First-principles data

formula & symmetry & system & functional & remark & result \\
\hline
cubic SrTiO3 & Pm-3m & +1.12% shear strain between [110] and [001] & rigid-ion Morse (force field) & - & strain-induced change in total energy 0.595 meV/atom; shear stress τ 1.410 GPa \\
ordered Ge0.75Si0.25 & R3m, rhombohedral & -1% biaxial strain parallel to (0001) & Tersoff (force field) & - & strain-induced change in total energy 2.697 meV/atom; ⟨σ∥⟩ (tension positive) -1.995 GPa \\
Ge3Si7 & R3m & +0.75% biaxial strain in the (0001) plane & GGA-PBEsol & - & strain-induced change in total energy 1.470 meV/atom; ⟨σ∥⟩ (tension positive) 1.494 GPa \\
Al2SrC2 & P-3m1, trigonal & +1.6% biaxial strain parallel to (0001) & LDA & - & strain-induced change in total energy 6.534 meV/atom; ⟨σ∥⟩ (tension positive) 4.716 GPa \\
α-Sn & Fd-3m & -1% biaxial strain in the (111) plane & GFN1-xTB (tight binding) & - & strain-induced change in total energy 2.248 meV/atom; ⟨σ∥⟩ (tension positive) -1.009 GPa \\
Mg2ZnO3 & I4/mmm & +1.6% uniaxial strain along [001], other dimensions held & GGA-PBEsol & - & strain-induced change in total energy 1.625 meV/atom; uniaxial stress σ (positive in tension) 4.108 GPa \\
Hg5SSeTe3 & R3m, rhombohedral & +2% uniaxial strain parallel to [0001] & r²SCAN & - & strain-induced change in total energy 2.211 meV/atom; uniaxial stress σ (positive in tension) 1.106 GPa \\
zirconium dialuminide (ZrAl2) & P6/mmm, hexagonal & -4.5% uniaxial strain parallel to [1-100] & HSEsol & doubtful & strain-induced change in total energy 19.90 meV/atom \\
AlBAs2 & R3m, rhombohedral & [1-100] axis strained by -3%, remaining dimensions unchanged & r²SCAN & - & strain-induced change in total energy 9.499 meV/atom; uniaxial stress σ (positive in tension) -5.663 GPa \\
Al2GaInP4 & P-42m, tetragonal & +1.6% uniaxial strain parallel to [001] & TM & - & strain-induced change in total energy 1.129 meV/atom; uniaxial stress σ (positive in tension) 1.101 GPa \\
HfZnN2 & I-42d, tetragonal & +2.4% biaxial strain parallel to (001) & GGA-PBEsol & - & strain-induced change in total energy 6.459 meV/atom; ⟨σ∥⟩ (tension positive) 3.162 GPa \\
silicon(IV) oxide (SiO2) & Cc, monoclinic & biaxially strained by +1.6% in the (010) plane, cell otherwise fixed & non-SCC DFTB (tight binding) & - & strain-induced change in total energy 1.764 meV/atom; ⟨σ∥⟩ (tension positive) 1.240 GPa \\